{"compound": "gold (110) surface", "space_group": "Fm-3m", "system": "17.2 Å slab", "method": "DFT (LDA)", "density of states within about 0.2 eV of the Fermi energy [states/eV per atom]": 0.300}
{"compound": "Ti4CN", "space_group": "I-4m2", "system": "(100) surface, 6.2 Å film", "method": "vdW-DF-cx", "workfunction [eV]": 3.13}
{"compound": "ordered Ca5Zn0.5Cd0.5O6", "space_group": "C2/m", "method": "mBJ", "remark": "doubtful", "hole effective mass mh* harmonically averaged over directions [mₑ]": 1.450}
{"compound": "AgTaS3 (110) surface", "space_group": "Cmcm", "system": "6.5 Å slab", "method": "DFT-r2SCAN", "mean nearest-neighbour (NN) spacing [Å]": 2.409, "height difference between the highest and lowest nuclei in the film [Å]": 6.052, "minimum nearest-neighbour distance [Å]": 2.275}
{"compound": "IrCo2", "space_group": "Immm", "system": "(100) surface, 6.4 Å film", "method": "DFT-PBE", "remark": "doubtful", "density of states within about 0.2 eV of the Fermi energy [states/eV per atom]": 2.095}
{"compound": "tetradymite-type Sb2SeTe2", "space_group": "R-3m", "system": "two-dimensional (2D) nanosheet, 2L", "method": "PBE+D3(BJ)", "electron affinity [eV]": 4.34}
{"compound": "Mo3CrN4", "space_group": "P-6m2", "system": "(11-20) surface, 5.6 Å film", "method": "DFT-PBEsol", "remark": "doubtful", "mean nearest-neighbour (NN) spacing [Å]": 2.007, "height difference between the highest and lowest nuclei in the film [Å]": 4.121, "minimum nearest-neighbour distance [Å]": 1.911}
{"compound": "Y2CH2 (11-20) surface", "space_group": "P-3m1", "system": "5.4 Å slab", "method": "DFT-r2SCAN", "remark": "doubtful: it includes the strain energy of another functional's geometry", "γ_surf [J m-2]": 1.76}
{"compound": "LaMnSi2 (001) surface", "space_group": "Cmcm", "system": "4.0 Å slab", "method": "RPBE", "calculated bandgap energy [eV]": 0.00}
{"compound": "Li5In4", "system": "(0001) film, about 9 Å thick ({111} on the underlying cubic axes)", "method": "DFT-PBEsol", "calculated bandgap energy [eV]": 0.00}
{"compound": "L12 MnPt3 (111) surface", "system": "8.9 Å slab", "method": "DFT-r2SCAN", "largest on-site spin moment [μB]": 4.170}
{"compound": "TiPdAlAs (100) surface", "space_group": "Pmn21", "system": "5.4 Å slab", "method": "PET-OMat-S (machine-learned potential)", "γ_surf [J m-2]": 1.14}
{"compound": "A15 Nb3Pb", "space_group": "Pm-3n", "system": "In substituting for Pb, 25% In", "method": "DFT (LDA)", "remark": "doubtful", "density of states within about 0.4 eV of the Fermi energy [states/eV per atom]": 1.171}
{"compound": "W2Re", "system": "film, in (001) orientation,, around 13 Å thick, {110} surface in the parent cubic setting, substitutional V on the outermost W sites", "method": "DFT-PBEsol", "density of states at the Fermi level [states/eV per atom]": 0.841}
{"compound": "Pr", "space_group": "P63/mmc", "system": "(0001) surface, 8.3 Å film", "method": "DFT-PBEsol", "largest on-site spin moment [μB]": 2.038}
{"compound": "YB2C2 (101) surface", "space_group": "P4/mbm", "system": "10.2 Å slab", "method": "DFT-PBEsol", "γ_surf [J m-2]": 2.12}
{"compound": "B2 AlRu", "method": "MACE-MPA-0 (machine-learned potential)", "E_form [eV per atom]": -0.67, "measured": "formation enthalpy -120 kJ/mol, or -0.64 eV/atom"}
{"compound": "t-hafnium oxide (100) surface", "system": "7.2 Å slab", "method": "DFT-PBE", "IP [eV]": 5.87}
{"compound": "Cs2P3", "space_group": "Fmmm", "system": "Sr_Cs center (10-fold site), x_Sr = 25%", "method": "rSCAN", "net spin magnetic moment per cell [μB]": 0.983, "largest on-site spin moment [μB]": 0.071}
{"compound": "TiGeSi (110) surface", "space_group": "F222", "system": "8.4 Å slab", "method": "PET-OMat-S (machine-learned potential)", "γ_surf [J m-2]": 1.80}
{"compound": "TiVP2Te6", "space_group": "C2", "system": "sheet, 1 layer", "method": "DFT (LDA)", "workfunction [eV]": 4.61}
{"compound": "Li2AgAuO2", "space_group": "Fmmm", "method": "DFT-PBEsol", "unit-cell edge length a [Å]": 3.840, "unit-cell edge length b [Å]": 12.56, "unit-cell parameter c [Å]": 13.03, "density [g/cm3]": 7.408, "mean nearest-neighbour (NN) spacing [Å]": 1.986, "mean Ag–neighbor distance (2 nearest neighbors) [Å]": 2.098}
{"compound": "HgZnSeTe", "space_group": "R3m", "system": "(11-20) surface, 6.6 Å film", "method": "DFT-PBE", "IP [eV]": 5.32}
{"compound": "silver nitrite", "space_group": "Imm2", "system": "neutral Va_N center, 32-atom cell, μi = μi(pure element)", "method": "SevenNet-0+D3(BJ) (machine-learned potential)", "E_form [eV]": 1.23}
{"compound": "ordered W0.8Mo0.2 (010) surface", "space_group": "Fmmm", "system": "4.5 Å slab", "method": "DFT-PBEsol", "workfunction [eV]": 4.66}
{"compound": "niobium gallium carbide MAX phase", "system": "neutral Va_C center, supercell of 32 atoms", "method": "DFT-PBE", "average nearest-neighbor outward relaxation at the defect site [Å]": -0.009, "largest displacement of a host atom [Å]": 0.031}
{"compound": "marcasite chromium diantimonide (010) surface", "system": "6.9 Å slab", "method": "DFT-r2SCAN", "remark": "not the ground state", "density of states within about 0.2 eV of the Fermi energy [states/eV per atom]": 0.439, "DOS spin polarization near EF [%]": 53.47, "largest on-site spin moment [μB]": 3.546}
{"compound": "ilmenite-type LiNbO3", "space_group": "R-3", "system": "(0001) surface, 4.7 Å film", "method": "DFT-PBEsol", "γ_surf [J m-2]": 0.29}
{"compound": "WSSe", "system": "neutral Va_S center (site 2 of 3) in a sheet, supercell of 27 atoms", "method": "DFT-PBEsol", "remark": "doubtful", "IP [eV]": 5.60}
{"compound": "monoclinic KO3Cl", "space_group": "P21/m", "system": "(010) surface, 16.8 Å film", "method": "DFT (LDA)", "IP [eV]": 6.97}
{"compound": "anatase-type zirconia (110) surface", "space_group": "I41/amd", "system": "5.7 Å slab", "method": "PW91", "calculated bandgap energy [eV]": 3.89, "measured": "bulk ZrO2 (phase not stated): band gap 5.8 eV"}
{"compound": "TaWS2Se2", "space_group": "P3m1", "method": "r²SCAN+rVV10", "unit-cell edge length a [Å]": 3.311, "unit-cell parameter c [Å]": 12.71}